Relaxed structures from a DFT study of interstitial C near the interface of SiO2 on the polar faces of 4H-SiC (model 3)

They can include metastable forms and reference structures, such as a clean host or a free molecule. Learned potentials proposed many of the starting structures, and made any amorphous part.

A periodic cell (C183H16O124Si238, charge -2), relaxed in HSE06:
561
Lattice="10.6704 11.089 0 -11.524 11.089 0 -0.2774 0.1456 26.3739" pbc="T T T"
C 4.128 4.507 0.607
C 3.283 7.501 0.622
C 3.681 15.586 0.64
C 2.849 18.566 0.6
C 1.958 2.187 0.746
C -0.968 3.02 0.732
C 1.16 5.228 0.748
C -5.589 9.638 0.691
C 5.509 9.667 0.695
C -3.496 11.877 0.683
C 7.608 11.894 0.671
C -6.494 12.616 0.704
C 4.595 12.622 0.721
C -1.395 14.105 0.743
C -4.385 14.859 0.68
C 6.69 14.855 0.699
C 0.038 0.058 0.751
C -1.802 5.971 0.787
C -4.791 6.707 0.78
C 6.317 6.723 0.769
C 0.336 8.177 0.796
C -2.584 8.981 0.814
C 8.514 8.981 0.823
C -8.685 10.413 0.834
C 2.403 10.421 0.835
C -0.394 11.15 0.754
C 1.526 13.278 0.765
C 0.724 16.312 0.764
C -2.227 17.061 0.803
C -0.093 19.264 0.802
Si -7.808 13.848 1.234
Si -1.325 1.272 1.28
Si 0.729 3.504 1.338
Si -2.256 4.246 1.322
Si 2.871 5.749 1.274
Si -3.071 7.205 1.35
Si -6.088 7.937 1.318
Si 5.019 7.957 1.315
Si -6.909 10.885 1.285
Si 4.179 10.894 1.298
Si -1.756 12.356 1.285
Si -4.787 13.12 1.314
Si 6.304 13.119 1.326
Si 3.281 13.843 1.264
Si -2.674 15.336 1.331
Si -5.671 16.08 1.306
Si 5.41 16.073 1.329
Si 2.432 16.83 1.291
Si -0.104 6.46 1.367
Si 2.028 8.669 1.386
Si -0.868 9.449 1.41
Si -3.921 10.18 1.374
Si 7.18 10.195 1.367
Si 0.297 14.59 1.356
Si -0.533 17.548 1.382
Si -3.492 18.299 1.362
Si 1.604 19.748 1.379
Si -1.294 20.539 1.415
Si -9.897 11.637 1.623
Si 1.192 11.638 1.629
C 0.748 3.499 3.226
C -2.245 4.237 3.213
C 2.888 5.733 3.178
C -0.098 6.46 3.247
C -3.081 7.216 3.231
C -6.09 7.939 3.208
C 5.016 7.948 3.204
C -3.931 10.161 3.242
C 7.171 10.167 3.239
C -6.928 10.887 3.197
C 4.165 10.891 3.206
C -1.795 12.366 3.204
C 9.304 12.367 3.2
C -4.795 13.112 3.2
C 6.299 13.11 3.209
C 3.292 13.85 3.183
C -7.8 13.852 3.159
C 0.319 14.589 3.243
C -2.668 15.327 3.222
C -5.661 16.072 3.193
C 5.427 16.068 3.211
C 2.455 16.82 3.195
C -3.504 18.307 3.24
C 2.039 8.671 3.265
C -0.92 9.428 3.283
C -0.524 17.55 3.261
C 1.614 19.755 3.264
C -1.344 20.517 3.288
C -9.908 11.633 3.41
C 1.185 11.634 3.417
Si 2.46 4.002 3.824
Si -3.522 5.475 3.84
Si 4.588 6.219 3.83
Si -5.222 11.387 3.847
Si -3.084 13.599 3.841
Si 8.012 13.598 3.839
Si -6.086 14.347 3.817
Si 5.007 14.343 3.833
Si 2.03 15.09 3.845
Si -3.945 16.565 3.842
Si 4.154 17.304 3.846
Si 0.312 1.794 3.905
Si -0.533 4.736 3.855
Si 1.611 6.946 3.867
Si -1.372 7.697 3.877
Si -4.375 8.431 3.852
Si 6.728 8.437 3.852
Si -7.354 9.169 3.866
Si 3.744 9.171 3.865
Si 0.766 9.888 3.949
Si -2.218 10.653 3.875
Si 8.882 10.655 3.876
Si 5.875 11.386 3.853
Si -8.177 12.138 3.883
Si 2.914 12.137 3.898
Si -0.117 12.883 3.916
Si -0.958 15.826 3.871
Si 1.183 18.035 3.882
Si -1.796 18.788 3.887
Si 0.343 20.976 3.948
C 2.465 3.996 5.719
C -0.525 4.736 5.742
C -3.519 5.472 5.73
C 4.593 6.216 5.718
C -4.376 8.426 5.739
C 6.729 8.429 5.739
C -5.222 11.381 5.736
C 5.876 11.379 5.741
C -3.084 13.599 5.735
C 8.011 13.597 5.732
C -6.078 14.343 5.711
C 5.015 14.34 5.726
C 2.037 15.087 5.742
C -3.94 16.564 5.731
C 4.16 17.303 5.735
C 0.322 1.784 5.779
C 1.613 6.95 5.751
C -1.378 7.695 5.76
C -7.357 9.171 5.756
C 3.743 9.173 5.752
C 0.761 9.901 5.815
C -2.229 10.647 5.761
C 8.872 10.646 5.764
C -8.192 12.131 5.764
C 2.903 12.131 5.777
C -0.105 12.875 5.79
C -0.947 15.827 5.76
C 1.187 18.04 5.769
C -1.799 18.784 5.772
C 0.337 20.988 5.817
Si -4.797 13.109 6.348
Si -5.652 16.072 6.342
Si 0.76 3.51 6.375
Si -2.232 4.238 6.352
Si 2.892 5.718 6.36
Si -0.094 6.462 6.376
Si -3.089 7.198 6.362
Si -6.082 7.934 6.375
Si 5.021 7.936 6.364
Si 2.043 8.668 6.404
Si -0.954 9.415 6.41
Si -3.94 10.147 6.37
Si 7.16 10.147 6.375
Si -6.923 10.891 6.383
Si 4.174 10.89 6.387
Si -9.91 11.64 6.403
Si 1.184 11.639 6.412
Si -1.808 12.37 6.389
Si 9.289 12.371 6.384
Si 6.299 13.106 6.355
Si -7.779 13.859 6.36
Si 3.315 13.858 6.381
Si 0.334 14.599 6.397
Si -2.656 15.33 6.361
Si 5.441 16.068 6.353
Si 2.462 16.808 6.385
Si -0.518 17.552 6.396
Si -3.511 18.288 6.369
Si 1.617 19.758 6.416
Si -1.376 20.503 6.417
C -2.225 4.238 8.225
C 2.891 5.715 8.236
C -3.084 7.197 8.236
C 5.022 7.933 8.24
C -4.795 13.101 8.225
C 6.296 13.1 8.232
C -7.784 13.851 8.232
C -2.644 15.331 8.236
C -5.65 16.07 8.218
C 5.437 16.067 8.232
C -3.502 18.288 8.246
C 0.765 3.505 8.254
C -0.09 6.468 8.252
C -6.086 7.929 8.257
C 2.041 8.671 8.279
C -0.952 9.418 8.289
C -3.939 10.136 8.251
C 7.162 10.137 8.257
C -6.931 10.885 8.259
C 4.167 10.887 8.26
C -9.915 11.639 8.292
C 1.181 11.638 8.296
C -1.801 12.362 8.259
C 9.294 12.364 8.253
C 3.308 13.854 8.257
C 0.341 14.595 8.281
C 2.458 16.809 8.269
C -0.51 17.56 8.281
C 1.612 19.762 8.3
C -1.373 20.506 8.303
Si -4.36 14.836 8.829
Si 6.732 14.834 8.833
Si 2.047 2.28 8.91
Si -0.946 2.999 8.867
Si 4.164 4.48 8.861
Si 1.185 5.234 8.884
Si -1.798 5.971 8.861
Si -4.787 6.706 8.863
Si 6.314 6.71 8.86
Si 3.319 7.431 8.893
Si 0.33 8.19 8.925
Si -2.652 8.908 8.913
Si -5.648 9.652 8.884
Si 5.447 9.654 8.887
Si -8.636 10.401 8.921
Si 2.461 10.398 8.918
Si -0.527 11.139 8.942
Si 10.568 11.145 8.934
Si -3.506 11.864 8.865
Si 7.588 11.867 8.866
Si -6.512 12.618 8.864
Si 4.578 12.616 8.882
Si 1.616 13.358 8.938
Si -1.371 14.083 8.883
Si 3.727 15.571 8.893
Si 0.757 16.32 8.922
Si -2.218 17.063 8.882
Si 2.882 18.524 8.927
Si -3.076 20.001 8.922
Si -0.093 19.281 8.952
C -0.943 2.987 10.74
C -3.936 3.745 10.691
C -1.786 5.97 10.73
C -4.782 6.706 10.733
C -3.508 11.848 10.733
C 7.585 11.856 10.734
C -6.517 12.612 10.739
C -4.352 14.835 10.685
C -7.359 15.56 10.733
C -5.199 17.801 10.729
C -0.109 0.064 10.841
C 1.183 5.235 10.762
C 3.319 7.418 10.77
C 0.334 8.198 10.814
C -2.642 8.892 10.81
C -5.651 9.642 10.764
C 5.445 9.649 10.766
C -8.64 10.409 10.813
C 2.458 10.396 10.797
C -0.531 11.142 10.846
C 4.566 12.613 10.759
C -9.471 13.376 10.81
C 1.619 13.357 10.843
C -1.369 14.069 10.756
C 3.716 15.572 10.776
C 0.752 16.32 10.816
C -2.198 17.065 10.759
C 2.871 18.521 10.83
C -3.063 19.99 10.828
C -0.087 19.296 10.867
Si -2.215 4.241 11.297
Si -5.224 4.978 11.298
Si -4.79 13.101 11.274
Si 6.294 13.101 11.283
Si -2.636 15.326 11.305
Si -5.643 16.07 11.284
Si 0.746 3.523 11.391
Si 2.892 5.69 11.408
Si -0.09 6.469 11.412
Si -3.072 7.148 11.419
Si -6.071 7.911 11.386
Si 5.02 7.915 11.383
Si 2.057 8.668 11.44
Si -3.932 10.125 11.382
Si 7.156 10.136 11.385
Si -6.917 10.887 11.389
Si 4.162 10.88 11.413
Si -9.916 11.658 11.443
Si -1.841 12.368 11.446
Si 9.248 12.385 11.434
Si -7.747 13.862 11.443
Si 0.316 14.588 11.426
Si -3.497 18.24 11.427
Si -9.046 8.701 11.497
Si -0.942 9.417 11.509
Si 1.188 11.62 11.488
Si 3.333 13.86 11.481
Si 2.447 16.788 11.476
Si -0.509 17.56 11.466
Si -1.373 20.526 11.517
C -2.188 4.247 13.114
C -5.243 4.985 13.109
C -4.795 13.079 13.079
C 6.287 13.077 13.088
C -2.61 15.339 13.121
C -5.66 16.077 13.092
C 5.024 7.89 13.247
C 0.721 3.539 13.261
C 2.893 5.651 13.3
C -0.078 6.473 13.288
C -3.071 7.092 13.334
C -6.067 7.877 13.257
C 2.09 8.663 13.294
C -3.946 10.1 13.253
C 7.147 10.113 13.251
C -6.896 10.883 13.271
C 4.176 10.876 13.298
C -9.918 11.702 13.328
C 0.285 14.594 13.3
C -3.492 18.193 13.339
C -9.015 8.739 13.431
C -0.94 9.434 13.425
C 1.194 11.642 13.38
C -1.896 12.381 13.376
C 9.198 12.403 13.365
C -7.707 13.864 13.4
C 3.367 13.877 13.434
C 2.437 16.776 13.423
C -0.484 17.577 13.382
C -1.367 20.556 13.473
Si -2.819 2.659 13.849
Si 4.62 6.146 13.824
Si -4.345 8.34 13.823
Si 6.735 8.349 13.819
Si -5.181 11.416 13.765
Si 5.885 11.409 13.769
Si 0.246 1.845 13.862
Si -0.579 4.783 13.869
Si -3.557 5.261 13.856
Si 1.658 6.957 13.887
Si -8.152 12.124 13.905
Si -0.16 12.854 13.886
Si -3.231 13.738 13.853
Si -5.866 14.395 13.856
Si 5.215 14.386 13.875
Si -1.006 15.841 13.886
Si -3.988 16.352 13.856
Si 4.206 17.222 13.855
Si 2.428 3.942 13.959
Si -1.365 7.676 13.96
Si 3.795 9.149 13.99
Si -7.232 9.163 13.958
Si -2.287 10.63 13.99
Si 8.778 10.672 13.993
Si 2.932 12.114 13.971
Si 1.966 15.012 14.035
Si 1.227 18.097 14.031
Si -1.813 18.773 14.001
Si 0.872 9.892 14.141
Si -10.294 10.02 14.069
C -3.937 3.735 15.083
C -4.364 14.822 15.079
O 4.825 5.941 15.427
O 1.814 7.009 15.446
H -1.38 7.635 15.438
O -4.384 8.222 15.447
O 6.774 8.253 15.438
O -5.052 11.635 15.381
O 6.029 11.631 15.379
O 0.105 2.04 15.471
O -0.888 4.873 15.495
O -8.091 11.939 15.529
O -0.288 12.988 15.494
O -1.343 15.934 15.509
O 4.405 17 15.469
H -1.833 18.746 15.482
O 2.184 3.678 15.586
O -6.855 9.13 15.588
O 4.294 9.091 15.592
O -2.631 10.647 15.622
O 8.475 10.707 15.628
O 3.053 12.176 15.59
O -10.115 10.314 15.713
O 1.62 14.812 15.665
O 1.359 18.319 15.667
C 1.333 9.948 15.894
H -3.924 3.732 16.168
H -4.379 14.824 16.164
Si -3.969 11.073 16.442
Si 7.113 11.096 16.442
Si 1.106 2.821 16.484
Si -5.531 8.714 16.472
Si 5.614 8.705 16.476
Si 0.643 13.784 16.546
Si -9.157 11.338 16.586
Si 2.13 11.361 16.686
O 1.28 8.927 16.865
Si 4.536 6.13 17.012
Si -0.485 5.147 17.056
Si 1.722 7.333 17.129
Si -1.023 15.997 17.09
Si 4.264 17.11 17.065
Si 1.422 17.877 17.222
O 3.018 6.272 17.344
O 0.368 6.433 17.298
O -4.788 9.919 17.259
O 6.354 9.919 17.264
O -9.799 12.657 17.297
O 1.398 12.682 17.409
O 0.294 3.777 17.489
O -5.874 7.501 17.484
O 5.329 7.485 17.48
O -3.608 12.243 17.479
O 7.433 12.294 17.458
O -0.399 14.574 17.513
O 0.115 17.037 17.466
O 2.727 16.988 17.496
O -8.458 10.6 17.831
O -6.344 15.929 17.751
O 5.032 15.91 17.808
O 2.972 10.813 17.967
O -2.217 16.587 18.025
O -1.705 5.486 18.096
O 1.382 18.957 18.431
O 1.877 7.634 18.835
O -4.636 14.281 18.824
Si -3.996 12.805 18.919
Si 7.138 12.723 18.962
O 6.581 14.238 19.049
Si -5.941 15.202 19.113
Si 5.274 15.175 19.226
Si -8.583 10.567 19.441
Si -1.932 17.365 19.442
O -1.037 18.737 19.444
Si -1.465 6.338 19.481
Si 2.601 10.586 19.509
O -0.652 7.744 19.588
O -7.135 14.25 19.648
O 6.081 11.74 19.712
O -5.047 11.827 19.687
O 8.554 12.605 19.744
O 4.025 14.263 19.699
Si 0.459 19.311 19.727
O 1.158 9.901 19.846
O -2.63 12.844 19.793
Si 0.88 8.277 19.868
O -7.315 9.663 19.92
O -9.988 9.833 19.853
O -2.968 6.711 19.955
O 3.822 9.642 20.036
O -3.379 17.78 20.01
O -8.555 12.047 20.117
O -5.575 16.302 20.239
O -5.133 5.235 20.33
O 2.61 12.036 20.271
O -1.143 16.27 20.36
O -0.728 5.274 20.486
O -5.272 7.891 20.478
O 5.843 7.846 20.614
Si -4.351 6.586 20.743
Si -7.752 13.29 20.791
Si -4.791 17.603 20.769
Si 3.438 13.279 20.858
Si -6.353 8.966 21.016
Si 4.747 8.929 21.127
O 0.918 18.722 21.182
Si -5.298 11.729 21.292
Si 5.861 11.67 21.326
Si 8.655 12.693 21.344
O 1.201 7.844 21.431
Si -2.545 12.854 21.397
O -1.587 3.083 21.739
O -5.536 10.186 21.723
O -6.571 12.633 21.689
O 4.66 12.663 21.734
O 5.591 10.152 21.816
O -8.643 14.199 21.782
Si -1.179 15.615 21.829
Si -0.778 4.46 21.865
O 2.551 14.168 21.869
O -2.155 14.333 21.883
O -7.306 8.165 22.039
O 9.704 11.645 21.98
O -1.469 11.814 21.999
O 7.214 12.282 21.978
O -3.988 12.382 21.987
O 2.677 5.782 22.13
O 3.774 8.149 22.148
O 2.358 16.807 22.118
O -4.007 6.448 22.325
O -4.436 17.317 22.335
Si 2.035 18.383 22.303
Si 2.384 7.362 22.394
O 0.262 15.237 22.421
O 0.655 4.166 22.53
Si 2.254 4.316 22.651
Si 1.854 15.37 22.661
O -1.845 16.714 22.793
O -1.613 5.319 22.925
O 8.816 9.548 23.283
O -2.367 9.702 23.279
Si -2.937 6.02 23.44
Si 9.51 11.004 23.44
Si -1.62 11.128 23.445
Si -3.286 17.02 23.414
O 1.613 18.678 23.88
O 1.989 7.629 23.984
O -11.221 11.042 24.124
O -0.149 11.104 24.113
O 2.727 4.239 24.219
O -2.37 7.312 24.214
O 2.2 15.33 24.26
O -3.019 18.3 24.338
Si -3.004 8.752 24.419
O 8.57 11.834 24.447
Si -3.477 19.812 24.439
O 6.441 8.739 24.519
O -2.518 11.982 24.478
O -3.668 15.868 24.458
O -3.615 5.126 24.577
O -4.605 8.584 24.566
O -6.213 15.317 24.609
O -7.101 9.065 24.702
O 3.946 9.164 24.737
O -5.113 11.05 24.679
O 5.891 11.218 24.715
O -4.524 13.469 24.702
O 6.876 13.617 24.67
O 4.752 15.047 24.677
O 4.094 6.458 24.794
O 3.676 17.452 24.786
Si 3.931 4.873 25.115
Si -7.903 7.695 25.065
Si 3.178 7.771 25.105
Si 3.454 15.877 25.148
Si -5.685 9.633 25.217
Si 5.365 9.755 25.213
Si -3.955 12.071 25.209
Si 7.169 12.128 25.189
Si -4.763 14.957 25.199
Si 6.271 14.983 25.227
Si -10.7 11.488 25.573
Si 0.385 11.508 25.573
O 1.367 1.968 25.722
O 0.936 13.072 25.738
O -2.526 9.415 25.806
O 8.578 9.367 25.813
O -9.352 10.556 25.801
O 1.728 10.571 25.803
H -1.213 3.186 26.008
H 0.833 5.367 26.024
H 6.059 6.879 26.048
H -6.759 12.743 25.98
H 4.317 12.755 25.998
H -1.634 14.276 26.02
H 0.399 16.448 26.04
H -2.05 6.138 26.071
H -5.05 6.842 26.061
H 0.066 8.336 26.073
H -2.476 17.226 26.087
H -0.372 19.419 26.079
